{"formula": "Zr(NEt2)4 adsorbed on α-cristobalite SiO2(101) with 4.9 single silanols per nm²", "case": "molecular adsorption, coverage 0.61 nm⁻²", "xc": "r²SCAN+rVV10", "remark": "at best metastable, as a reacted form is lower in r2SCAN+rVV10", "length of the shortest O-H···N H-bond, measured from the surface H atom to the acceptor [angstrom]": 1.77, "maximum adsorption-induced Zr–N bond length change [angstrom]": 0.039, "maximum adsorption-induced C–N bond length change [angstrom]": 0.020, "maximum adsorption-induced C–H bond length change [angstrom]": -0.010}
{"formula": "H2O adsorbed on amorphous Si3N4 (NH2: 4.3 nm⁻², NH: 4.3 nm⁻²)", "case": "molecular adsorption, coverage 0.86 nm⁻²", "xc": "r²SCAN+rVV10", "remark": "one small patch, and a learned potential made the glass; the surface is metastable, as it has a lower form", "smallest H-acceptor separation among adsorbate-donated O-H···N hydrogen bonds [angstrom]": 1.97, "maximum adsorption-induced O–H bond length change [angstrom]": 0.019}
{"formula": "BuPO3H2 adsorbed on amorphous Si2N2O with 1.7 NH2, 3.4 OH and 3.4 NH per nm²", "case": "molecular adsorption, coverage 0.85 nm⁻²", "xc": "r²SCAN+rVV10", "remark": "one small patch, and a learned potential made the glass; the surface is metastable, as it has a lower form", "shortest H-bond donated by the adsorbate (O–H···O, H···acceptor distance) [angstrom]": 1.64, "maximum adsorption-induced P–O bond length change [angstrom]": 0.034, "maximum adsorption-induced O–H bond length change [angstrom]": 0.034}
{"formula": "1-dimethylamino-2-methyl-2-propanol adsorbed on hydroxylated α-Al2O3(0001), with 15.3 bridging OH per nm²", "case": "molecular adsorption, coverage 0.73 nm⁻²", "xc": "r²SCAN+rVV10", "shortest H-bond donated by the adsorbate (O–H···O, H···acceptor distance) [angstrom]": 1.65, "maximum adsorption-induced O–H bond length change [angstrom]": 0.024}
{"formula": "NO on AlN(0001) with the top Al atoms 75% NH2- and 25% NH3-covered", "case": "molecular adsorption, coverage 1.00 nm⁻²", "xc": "r²SCAN+rVV10", "remark": "the slab has an unscreened polarization field", "shortest N-H···N hydrogen bond length, from surface H to acceptor N [angstrom]": 2.39, "maximum adsorption-induced N–O bond length change [angstrom]": 0.010}
{"formula": "HF/fluorinated rutile-SnO2(110) (F_t 4.7 nm⁻², F_br 4.7 nm⁻²)", "case": "molecular adsorption, coverage 0.78 nm⁻²", "xc": "r²SCAN+rVV10", "shortest H-bond donated by the adsorbate (F–H···F, H···acceptor distance) [angstrom]": 1.75, "maximum adsorption-induced F–H bond length change [angstrom]": 0.017}
{"formula": "HF on mono-F-terminated Si(100)-(2×1), both dimer atoms carrying one F each", "case": "molecular adsorption, coverage 0.85 nm⁻²", "xc": "r²SCAN+rVV10", "shortest H-bond donated by the adsorbate (F–H···F, H···acceptor distance) [angstrom]": 1.93, "maximum adsorption-induced F–H bond length change [angstrom]": 0.011}
{"formula": "HCOOH/freestanding 1L-MoS2 with V_S in the top S plane at a concentration of 1 per 16 sites of that plane", "case": "molecular adsorption, coverage 0.72 nm⁻²", "xc": "r²SCAN+rVV10", "smallest H-acceptor separation among adsorbate-donated O-H···S hydrogen bonds [angstrom]": 2.47, "maximum adsorption-induced C–O bond length change [angstrom]": -0.009, "maximum adsorption-induced O–H bond length change [angstrom]": 0.006, "maximum adsorption-induced C–H bond length change [angstrom]": 0.000}
{"formula": "BuSH adsorbed on TiN(111), with a full layer of O in the places of the next N, and H on one O in three", "case": "molecular adsorption, coverage 1.08 nm⁻²", "xc": "r²SCAN+rVV10", "remark": "an idealized termination", "length of the shortest O-H···S H-bond, measured from the surface H atom to the acceptor [angstrom]": 2.12, "maximum adsorption-induced S–C bond length change [angstrom]": 0.012}
{"formula": "dicobalt hexacarbonyl tert-butylacetylene adsorbed on hydroxylated anatase TiO2(001), with 4.7 terminal OH per nm²", "case": "coverage 0.78 per nm², intact", "xc": "r²SCAN+rVV10", "remark": "the real surface's reconstruction is left out", "shortest O-H···O hydrogen bond length, from surface H to acceptor O [angstrom]": 2.10, "maximum adsorption-induced Co–C bond length change [angstrom]": 0.015}
{"formula": "HF adsorbed on hydroxylated hexagonal La2O3(0001), with 10.0 OH per nm²", "case": "coverage 0.83 per nm², intact", "xc": "r²SCAN+rVV10", "remark": "one of several forms of this termination; the surface is metastable, as it has a lower form; at best metastable, as a reacted form is lower in r2SCAN+rVV10", "smallest H-acceptor separation among adsorbate-donated F-H···O hydrogen bonds [angstrom]": 1.28, "maximum adsorption-induced F–H bond length change [angstrom]": 0.154}
{"formula": "pyridine adsorbed on Si0.5Ge0.5(100), with OH on each dimer's Si and H on its Ge, on alternate sides of the row", "case": "molecular adsorption, coverage 0.82 nm⁻²", "xc": "r²SCAN+rVV10", "remark": "one random arrangement of the alloy", "length of the shortest O-H···N H-bond, measured from the surface H atom to the acceptor [angstrom]": 1.64}